## S impurity in the Σ5 (001) twist GB of bcc Mo, area per solute atom of 0.99 nm²
RPBE results
remark: the same calculation in r2SCAN missed its lab check
segregation energy at the most stable site, relative to a substitutional site in bulk Mo (negative = favorable segregation): -2.39 eV